Computed values

the gas-phase reaction TeMe(SMe) → TeMe + SMe by PBE0-D3(BJ) => d(Te-S) to the leaving ligand in the reactant 2.363 angstrom, total Wiberg-Mayer bond order to the dissociating ligand 1.01, relaxed force constant (1/compliance constant) of the scissile bond 210 N/m, sum of Bader atomic charges over the leaving ligand in the reactant -0.28 e, electronic dissociation energy to frozen fragments 248 kJ/mol
gas-phase reaction TeH(SMe) → TeH + SMe by PBE0-D3(BJ) => d(Te-S) to the leaving ligand in the reactant 2.366 angstrom, total Wiberg-Mayer bond order to the dissociating ligand 1.01, relaxed force constant (1/compliance constant) of the scissile bond 209 N/m, sum of Bader atomic charges over the leaving ligand in the reactant -0.25 e, electronic dissociation energy to frozen fragments 241 kJ/mol
the gas-phase reaction TeH(SH) → TeH + SH by PBE0-D3(BJ) => d(Te-S) to the leaving ligand in the reactant 2.378 angstrom, total Wiberg-Mayer bond order to the dissociating ligand 1.01, relaxed force constant (1/compliance constant) of the scissile bond 209 N/m, sum of Bader atomic charges over the leaving ligand in the reactant -0.28 e, electronic dissociation energy to frozen fragments 249 kJ/mol
gas-phase reaction Te(SMe)2 → Te(SMe) + SMe by PBE0-D3(BJ) => d(Te-S) to the leaving ligand in the reactant 2.368 angstrom, total Wiberg-Mayer bond order to the dissociating ligand 0.98, relaxed force constant (1/compliance constant) of the scissile bond 195 N/m, sum of Bader atomic charges over the leaving ligand in the reactant -0.26 e, electronic dissociation energy to frozen fragments 227 kJ/mol